Computed values

When the Cr1 K1 S2(11-20) surface (No. 164) (7.2 Å thick film) is calculated with PET-OMat-S (machine-learned potential), the surface energy is 0.47 J/m². We ran r2SCAN meta-GGA on the Fe6 Ge4 Zr1(0001) surface (No. 166) (6.6 Å thick film) (remark: not the ground state) and found that its surface energy is 1.52 J/m². We ran PET-OMat-S (machine-learned potential) on the Ge1 Ni1 P3(010) surface (No. 9) (21.1 Å thick film) and found that its surface energy is 0.72 J/m². When the C1 Sb1 Ti2(10-10) surface (No. 194) (13.9 Å thick film) is calculated with DFT (PBEsol), the surface energy is 2.33 J/m². When the Ba1 Rh4 Sn6(001) surface (No. 121) (9.6 Å thick film) is calculated with r2SCAN meta-GGA, the surface energy is 0.94 J/m². When the Mg2 Rh1(001) surface (No. 63) (13.4 Å thick film) is calculated with vdW-DF3-opt1 (remark: doubtful: it includes the strain energy of another functional's geometry), the surface energy is 0.96 J/m². When the Cd4 S1 Te4 Zn1(11-20) surface (No. 160) (4.4 Å thick film) is calculated with vdW-DF2 (remark: doubtful: it includes the strain energy of another functional's geometry), the surface energy is 0.21 J/m². When the O3 Re1(10-10) surface (No. 191) (6.2 Å thick film) is calculated with vdW-DF-cx (remark: doubtful: it includes the strain energy of another functional's geometry), the surface energy is 1.14 J/m². When the Au1 Pd8 Sn2(001) surface (No. 12) (12.1 Å thick film) is calculated with r2SCAN meta-GGA, the surface energy is 1.37 J/m². We ran MACE-MPA-0 (machine-learned potential) on the (10-11) surface of SrAs2O6 (P63/mcm) (3.9 Å film) and found that its surface energy is 0.59 J/m². We ran DFT (PBEsol) on the (100) surface of Rb2ZnAsH (P21/m) (13.4 Å film) and found that its surface energy is 0.12 J/m². We ran HSE06 hybrid DFT on the (010) surface of SrTa2O6 (C2/m) (3.9 Å film) and found that its surface energy is 0.77 J/m². We ran N12-SX on the hexagonal YH3O3(0001) surface (No. 176) (8.7 Å thick film) (remark: doubtful: it includes the strain energy of another functional's geometry) and found that its surface energy is 0.60 J/m². We ran BEEF-vdW on the Al3 Hf2 Ru1(10-10) surface (No. 194) (4.5 Å thick film) (remark: doubtful: it includes the strain energy of another functional's geometry) and found that its surface energy is 1.87 J/m². When the Ru3 Sc4 Si1(110) surface (No. 123) (4.6 Å thick film) is calculated with SG4 (remark: doubtful: it includes the strain energy of another functional's geometry), the surface energy is 1.95 J/m². We ran r2SCAN meta-GGA on the Ba2 Zn1(101) surface (No. 140) (11.0 Å thick film) and found that its surface energy is 0.41 J/m². We ran r2SCAN+D3(BJ)-ATM on the Ba2 In1 Pt2(100) surface (No. 15) (10.1 Å thick film) (remark: doubtful: it includes the strain energy of another functional's geometry) and found that its surface energy is 0.74 J/m². We ran r2SCAN meta-GGA on the (11-20) surface of FrNbF6 (R-3) (8.1 Å film) and found that its surface energy is 0.11 J/m². When the As2 Ba4 O1(100) surface (No. 107) (10.1 Å thick film) is calculated with SCAN+rVV10 (remark: doubtful: it includes the strain energy of another functional's geometry), the surface energy is 0.57 J/m². When the Ga1 Rh3(111) surface (No. 221) (6.6 Å thick film) is calculated with DFT-LDA, the surface energy is 1.91 J/m². When the Al4 Ca2 Cu1 Pd1(010) surface (No. 38) (10.4 Å thick film) is calculated with vdW-DF2 (remark: doubtful: it includes the strain energy of another functional's geometry), the surface energy is 0.93 J/m². When the O4 Ta1 Ti1(001) surface (No. 13) (5.0 Å thick film) is calculated with optB88-vdW (remark: doubtful), the surface energy is 1.43 J/m². We ran MACE-MPA-0 (machine-learned potential) on the Co1 Ge1 W1(10-10) surface (No. 189) (20.7 Å thick film) and found that its surface energy is 2.31 J/m². When the (100) surface of TiTa5 (P21/m) (10.7 Å film) is calculated with N12 (remark: doubtful: it includes the strain energy of another functional's geometry), the surface energy is 2.98 J/m². We ran MACE-MPA-0 (machine-learned potential) on the (100) surface of IrCo5Ni (I4mm) (3.8 Å film) and found that its surface energy is 2.49 J/m². We ran r2SCAN meta-GGA on the C1 Mo1 Ti1(110) surface (No. 109) (6.0 Å thick film) and found that its surface energy is 2.91 J/m². We ran HISS on the Mo2 Ta1 Ti1(110) surface (No. 99) (8.9 Å thick film) (remark: doubtful: it includes the strain energy of another functional's geometry) and found that its surface energy is 2.73 J/m². When the (100) surface of Pt4Cu3Sn (I4/mmm) (6.0 Å film) is calculated with SevenNet-0 (machine-learned potential), the surface energy is 1.50 J/m². We ran DFT (PBEsol) on the Ca1 Ga2 Ni1(001) surface (No. 63) (13.8 Å thick film) and found that its surface energy is 1.33 J/m². We ran HSE06 hybrid DFT on the (001) surface of Ga4SiO8 (C2/m) (15.1 Å film) and found that its surface energy is 1.46 J/m². When the Co2 N2 Sr1(100) surface (No. 140) (12.0 Å thick film) is calculated with r2SCAN+rVV10, the surface energy is 2.32 J/m². When the delafossite CuGaO2(10-10) surface (5.1 Å thick film) is calculated with HSE06 hybrid DFT (remark: doubtful: it includes the strain energy of another functional's geometry), the surface energy is 1.30 J/m².